Simulation summary

Si, Ga<sub>Si</sub>–V<sub>Si</sub>, charge +1, atom: Si with 3 Si at 2.34 to 2.37 Å and 1 Ga at 2.37 Å, 2.4 Å from the defect | r2SCAN ΔSCF (remark: such values missed their lab check; one k-point can split like atoms by about 0.3 eV; the frozen core may make Si's shifts 10 to 20% too large) | Si 2p binding energy shift with respect to the pristine bulk: -0.07 eV | initial-state term of ΔE<sub>B</sub>(Si 2p) (defective minus perfect crystal): -0.01 eV | screening contribution to the Si 2p binding-energy shift with respect to the pristine crystal: -0.06 eV
a-Ta<sub>2</sub>O<sub>5</sub> with an OH site density of 4.7 sites/nm², reaction [C2H3O2]H* + HfCl4 → [C2H3O2]HfCl3* + HCl at a full inhibitor layer of acetic acid (bound by AcOH + OH* → C2H3O2* + H2O; 3.9 per nm²), 1.27 nm² supercell, gas pressure 10 Pa | transition-state theory on ωB97M-V//r2SCAN+rVV10 (remark: not checked against measurements; an unconfirmed saddle; one patch of a glass that a learned potential made; the slab has a lower form; with estimated vibrations) | Arrhenius E<sub>a</sub> of the reaction from the adsorbed state at 250 °C: 1.45 eV | log10 of the rate constant from the adsorbed state in s⁻¹ at 250 °C: -0.9 | log10 k<sub>r</sub> (reverse reaction, k<sub>r</sub> in s⁻¹) at 250 °C: 8.4 | log10 of the probability of reaction per gas-surface collision at 250 °C: -0.1
interstitial H in amorphous In-Ga-Zn oxide (In:Ga:Zn = 2:3:1), 174-atom sample no. 8, Fermi level at the conduction band minimum, against ½H2 | HSE (remark: a learned potential made the glass; the activation energy is too high, to judge by measurements) | formation plus migration energy for long-range diffusion, from the lowest-energy site, charge state +1: 0.43 eV
w-AlN:La with La at 16.7% of cation sites, (0001) film, biaxial strain ε = 0%, one quasi-random cation arrangement in an Al<sub>40</sub>La<sub>8</sub>N<sub>48</sub> cell | LDA (remark: the same calculation in r2SCAN+rVV10 missed its lab check) | thickness-extensional coupling factor squared, k_t²: 5.0 %
CH4 adsorbed on Mo(321) | detailed balance with unit sticking on r2SCAN+rVV10//rev-vdW-DF2 (remark: the same calculation in rev-vdW-DF2 missed its lab check on binding energies) | log₁₀ of the desorption rate coefficient in s⁻¹ at 200 °C: 10.6 | log₁₀ of the desorption rate coefficient in s⁻¹ at 300 °C: 11.1 | log₁₀ of the desorption rate coefficient in s⁻¹ at 400 °C: 11.4
the reaction (CH3)3CN* → CH3C(CH2)(CH3)N* + H* on Si-terminated tetragonal MoSi2(112) | RPBE//rev-vdW-DF2 (remark: not checked against measurements; the surface itself rearranges) | reaction energy with each species adsorbed separately: -0.38 eV
H at the coincidence interface of Cu(111) with Ti(0001), one solute atom per 0.66 nm², matched at 4:3 surface cells, rotated by 30°, Ti strained by -0.6% and -0.6% | r²SCAN (remark: this method missed its lab check; an idealized interface, with no sites tried inside the Ti; the conductor would break within itself first) | Rice-Wang change in work of separation per solute atom, solute on the Ti fracture surface (negative if embrittling): -0.71 eV | change in the Griffith work of interfacial separation due to the solute (solute on the Ti fracture surface): -0.17 J/m^2
amorphous In-Ga-O with In:Ga = 1:1, In atom (with a share of the trapped electrons; neighbours O at 2.08, 2.10 and 2.10 Å; nearest metal In at 2.83 Å; 3.16 Å from the defect) at an O vacancy holding one H (charge -1; as H on metal; the missing O was bonded to 2 In and 1 Ga; nearest metals Ga at 1.7 Å, In at 2.3 Å, In at 2.4 Å, Ga at 3.1 Å and In at 3.2 Å) | r²SCAN (remark: a learned potential made the glass; metals trap two of the electrons, and in HSE06 such forms are almost never as stable as charge +1) | change in s-orbital occupation in the atomic sphere relative to the same atom in the defect-free structure: 0.12
gas-phase reaction MoOF4 + SiH3OH → MoO(OSiH3)F3 + HF, second reactant: a molecular model of a lone silanol, in its smallest model; surface modeled: silica | PW6B95-D3(BJ)//ωB97X-D3(BJ) (remark: not checked against measurements) | enthalpy of activation at 298 K (singlet pathway, from separated reactants): 15.3 kJ/mol
Ca + Cs system (two neutral atoms in free space), lowest electronic state found, relative to the separated-atom limit | scalar-relativistic LDA (remark: not checked against measurements) | V(r = 2 Å): 7.014 eV | V(r = 2.2 Å): 3.893 eV | V(r = 2.4 Å): 2.274 eV | V(r = 2.6 Å): 1.410 eV | V(r = 2.8 Å): 0.899 eV | V(r = 3 Å): 0.568 eV
Ga + Tl system (two neutral atoms in free space), b = 0 trajectory on the lowest electronic state found, as a function of relative translational energy | scalar-relativistic ωB97M-V (remark: not checked against measurements; lacks spin-orbit coupling, which matters here) | apsis of the collision at 1 eV: 2.059 Å | apsis of the collision at 3 eV: 1.910 Å | apsis of the collision at 10 eV: 1.678 Å | apsis of the collision at 30 eV: 1.433 Å | apsis of the collision at 100 eV: 1.163 Å
CH3CH2NHCH3 adsorbed on Rh(111) | detailed balance with unit sticking on optB88-vdW//rev-vdW-DF2 (remark: the same calculation in rev-vdW-DF2 missed its lab check on binding energies) | log₁₀ of the desorption rate coefficient in s⁻¹ at 200 °C: 2.3 | log₁₀ of the desorption rate coefficient in s⁻¹ at 300 °C: 4.8 | log₁₀ of the desorption rate coefficient in s⁻¹ at 400 °C: 6.6
layered hexagonal (held flat) GaN with Y on 33.3% of the cation sites, clamped to the wurtzite phase's (0001) plane at -3% biaxial strain, one quasi-random Ga32Y16N48 cell | HSE06 on r2SCAN+rVV10 geometries (remark: not checked against measurements) | ΔE vs. wurtzite film: 402.2 meV per formula unit
methyl-terminated OSG (SiCOH) with Me/Si ≈ 0.67 (Si<sub>27</sub>C<sub>18</sub>O<sub>45</sub>H<sub>54</sub> cell), reaction Si-O + NH3 → Si-NH2 + H-O of one molecule with one Si-O bond, lowest among the bonds of this kind examined | rev-vdW-DF2 on r2SCAN+rVV10 geometries (remark: barely checked against measurements; the glass is a bond-switching model; probably about 0.2 eV too low, to judge by coupled cluster on molecules) | transition-state energy relative to the gas-phase molecule and pristine glass: 0.90 eV
WF6 adsorbed on chlorinated monoclinic HfO2(-111), with 2.3 terminal Cl and 6.9 bridging Cl per nm², coverage 0.76 per nm², intact | RPBE-D3//r2SCAN+rVV10 (remark: not checked against measurements) | adsorbate binding energy E<sub>b</sub> (more negative = stronger binding): -0.30 eV
a-SiO<sub>2</sub> with an OH site density of 4.1 sites/nm², bis(ethylbenzene)molybdenum adsorbed on a full inhibitor layer of (dimethylamino)trimethylsilane (bound by SiMe3(NMe2) + H* → SiC3H9* + C2H7N; 2.8 per nm²), surface cell area 1.45 nm² | transition-state theory on HSE06-D3(BJ)//r2SCAN+rVV10 (remark: not checked against measurements; one patch of a glass that a learned potential made; the slab has a lower form; with estimated vibrations) | Arrhenius E<sub>des</sub> for intact molecular desorption at 250 °C: 0.65 eV | common logarithm of k<sub>des</sub> in s⁻¹ for the molecularly adsorbed species leaving intact at 150 °C: 10.7 | common logarithm of k<sub>des</sub> in s⁻¹ for the molecularly adsorbed species leaving intact at 250 °C: 12.2
cyclo[C(CH<sub>2</sub>CH<sub>3</sub>)(SiH<sub>3</sub>)CHCHCHCH]* → cyclo[C(CH<sub>2</sub>CH<sub>3</sub>)(SiH<sub>2</sub>)CHCHCHCH]* + H* on Ni-terminated δ-Ni<sub>2</sub>Si(100) (axes b < a < c) | RPBE//rev-vdW-DF2 (remark: it probably has a faster way to split) | forward barrier E<sub>a</sub>,fwd, referenced to the adsorbed reactant: 0.02 eV | energy of the activated complex relative to the reactant in the gas phase: -1.42 eV
reaction Hdmap* → dmap* + H* on Si-terminated NiSi2(111), Hdmap: 1-dimethylamino-2-propanol, dmap: 1-dimethylamino-2-propoxide | harmonic transition-state theory on r2SCAN+rVV10//rev-vdW-DF2 (remark: the same calculation in rev-vdW-DF2 missed its lab check on barriers) | log10 of the forward rate coefficient in s⁻¹ at 200 °C: 8.1 | log10 of the forward rate coefficient in s⁻¹ at 300 °C: 8.7 | log10 of the forward rate coefficient in s⁻¹ at 400 °C: 9.2 | log10 of the site-normalized backward rate constant in s⁻¹ at unit coverages, 300 °C: -2.4 | log10 of the reaction probability per gas-surface collision at 300 °C: 0.0
C [Fd-3m], C-site As at the (111) ISF, net charge +1, measured from its energy on the bulk site | HSE06 on r2SCAN geometries (VASP) (remark: not checked against measurements) | site energy at 0.3 Å from the fault center (hexagonal stacking): -0.428 eV | site energy at 1.8 Å from the fault center (hexagonal stacking): -0.256 eV
Zn adatom on a free-standing 1H-WSe<sub>2</sub> monolayer with a nearest-neighbour Se divacancy in the top layer, binding site reached from above the sheet | r2SCAN+rVV10 (remark: this method missed its lab check) | Δz from the sheet mid-plane (positive upward): 1.67 Å
stack of MoSe2, WSe2 and WSe2 (bottom to top) in AbA BcB CaC stacking, stacking order: bottom → top, anions: uppercase, in-plane lattices: strained to match | rev-vdW-DF2 with spin-orbit coupling (remark: not checked against measurements) | E<sub>VBM</sub>(K) − E<sub>vac</sub> (top side): -5.083 eV | fraction of the VBM state localized on layer 1 from the bottom: 0.00 % | fraction of the VBM state localized on layer 2 from the bottom: 1 % | fraction of the VBM state localized on layer 3 from the bottom: 99 % | vacuum-aligned CBM at fractional position 0.56 along Γ→K (top-side vacuum reference): -4.191 eV | proportion of the conduction-band-edge state localised in layer 1 from the bottom: 59 %
step in which adsorbed TaCl<sub>5</sub> and adsorbed SiCl<sub>3</sub> react to give adsorbed TaCl<sub>4</sub> and adsorbed SiCl<sub>4</sub> on Si-terminated TaSi<sub>2</sub>(10-12) | r2SCAN+rVV10//rev-vdW-DF2 (remark: this method puts whole depositions too far uphill) | reaction energy with each species adsorbed separately: 0.57 eV
amorphous InGaZnO4 of low density (4.75 g/cm³), O atom (neighbours Ga at 1.86 Å (which has 4 O), Zn at 1.99 Å (4 O), In at 2.13 Å (5 O); 1.7 Å from the defect) at an O vacancy (charge +2; the missing O was bonded to 1 In, 1 Ga and 1 Zn; nearest metals Zn at 2.0 Å, In at 2.3 Å, Ga at 2.9 Å, Zn at 3.2 Å and Ga at 3.3 Å), 1 eV broadening, energy scale calibrated to ZnO's measured peak | r2SCAN with half a core hole (remark: such values missed their lab check; a learned potential made the glass) | O K-edge absorption threshold (taken at a cross-section of 0.25 Mb): 531.59 eV | normalized first moment of the O K-edge XAS spectrum over 528–548 eV: 538.78 eV | energy position of peak 1 of 3 in the O K-edge X-ray absorption near-edge structure: 534.8 eV | O K-edge photoabsorption peak location (no. 2 of 3): 540.1 eV | hν at O K-edge XAS peak 3 of 3: 546.0 eV
unimolecular decomposition of SiHCl<sub>2</sub>I(g) to SiHCl<sub>2</sub>(g) and I(g) | PBE0-D3(BJ)//ωB97X-D3(BJ) (remark: not checked against measurements) | bond strength (BDE, 0 K): 3.11 eV